DFT results

ScPS4 (space group P-1) (ε_biax = -2.25% in the (001) plane, all other strains zero) was studied in MN15, where its calculated bandgap energy equals 4.48 eV.
Within MACE-MPA-0 (machine-learned potential), SrHg4Ge3 (space group P4/mmm) (remark: without LO-TO splitting) is found to have a top zone-centre optical mode of 196 cm^-1.
Within PET-OMat-S (machine-learned potential), Cu2GaBSe4 (space group Ama2) is found to have a Voigt–Reuss–Hill shear modulus of 31.40 GPa, a Young's modulus E in the Hill approximation of 81.73 GPa, an isotropic Poisson ratio (VRH) of 0.301, a longitudinal sound speed in the polycrystalline material of 4.505 km s⁻¹, a shear sound speed (polycrystalline) of 2.402 km s⁻¹ and a Debye temperature from elastic constants of 294.5 K.
CdNb2O6 (space group C2/m) (ε_biax = -3.6% in the (001) plane, all other strains zero) was studied in DFT (LDA), where its elastic strain energy equals 35.40 meV atom⁻¹ and its average in-plane stress (tensile positive) equals -13.06 GPa.
CuAu-ordered In0.5Al0.5As (at 2 gigapascals) was studied in PBE0@PBE, where its calculated minimum direct band gap equals 2.224 eV.
TiMnCoPt (space group Pmmm) was studied in DFT (LDA) (remark: doubtful), where its MCA energy (positive for easy-axis anisotropy) equals 0.292 meV atom⁻¹, its volumetric magnetocrystalline anisotropy K_mc (positive for easy axis, negative for easy plane) equals 3.788 MJ/m³ and its m_L (most magnetic element) equals 0.072 μ_B.
Within DFT-PBEsol, AlYZn2 (space group Fm-3m) is found to have a min. optical phonon freq. at Γ (imag. as negative) of 136.2 cm^-1.
Within DFT-HSE06, Pd2BiTe (space group P-6m2) (uniaxial [1-100] strain of +2.4%, laterally clamped) is found to have a mean density of states in a window of roughly ±0.2 eV centred on E_F of 0.389 states/eV per atom, an avg. Fermi velocity v_F of 6.461 10⁵ m/s, an elastic strain energy of 4.946 meV atom⁻¹ and a stress along the uniaxial loading direction (positive for tension) of 3.040 GPa.
InGa5P2Sb4 (space group P3m1) (on the lattice of InGa5P2As4) was studied in DFT-r2SCAN, where its mean nearest-neighbour distance equals 2.414 Å and its average of the 4 shortest interatomic distances from the Sb site equals 2.521 Å.
HfZr2S3Se3 (space group Cm) was studied in r2SCAN+rVV10 (remark: doubtful: it includes the strain energy of another functional's geometry), where its ΔH_f equals -1.72 eV atom⁻¹.
Cs2TaOBr5 (space group I4mm) was studied in DFT-PBEsol (remark: without LO-TO splitting), where its top zone-centre optical mode equals 914 cm^-1.
Pb3ZnS2Se2 (space group P3m1) was studied in LAK, where its calculated minimum direct band gap equals 1.924 eV.